Simulation summary

BaGa2H2 [P-3m1], r2SCAN structure by LAK + Boltzmann transport with a constant mean free path (remark: not checked against measurements; its Fermi surface is small, so slight doping could change this greatly) => transverse orbital magnetoresistance Δρ/ρ (averaged over three axes, with field times mean free path at 100 T nm) 3.8 %, transverse orbital magnetoresistance Δρ/ρ (averaged over three axes, with field times mean free path at 1000 T nm) 200 %, longitudinal orbital magnetoresistance Δρ/ρ (averaged over three axes, with field times mean free path at 100 T nm) 0.94 %, longitudinal orbital magnetoresistance Δρ/ρ (averaged over three axes, with field times mean free path at 1000 T nm) 21 %
amorphous indium-gallium oxide (3:1 In:Ga), O atom (neighbours Ga at 1.83 Å (which has 4 O), In at 2.09 Å (5 O), In at 2.15 Å (5 O); 3.02 Å from the defect) at an O vacancy (charge 0; the missing O was bonded to 3 In and 1 Ga; nearest metals Ga at 1.5 Å, In at 1.8 Å, In at 2.4 Å, In at 3.3 Å and Ga at 3.3 Å) by r2SCAN ΔSCF (remark: not checked against measurements; a learned potential made the glass) => core-level O 1s binding-energy shift (relative to its element's mean in the defect-free film) -0.23 eV
clean Cu(111), reaction RuCpEt(CO)2 → Ru(C5H5)(CO)2* + Et* (RuCpEt(CO)2 = dicarbonyl(cyclopentadienyl)(ethyl)ruthenium), supercell area 0.88 nm², p_gas = 10 Pa by transition-state theory on optB88-vdW//r2SCAN+rVV10 (remark: r2SCAN+rVV10 missed its lab check on sticking probabilities; a lower path may exist; the saddle may be that of another motion; with estimated vibrations) => Arrhenius activation energy of the reaction from the adsorbed state (250 °C) 0.96 eV, log10 of the rate constant of the reaction from the adsorbed state in s⁻¹ (250 °C) 2.3, log10 of the reverse rate constant in s⁻¹ (250 °C) -0.7, log10 of the reaction probability per collision (250 °C) -7.9
gas-phase reaction SbH2(NEt2) → SbH2(NHEt) + C2H4 by CCSD(T)//PBE0-D3(BJ) (remark: not checked against measurements) => reaction enthalpy at 298 K 69.3 kJ/mol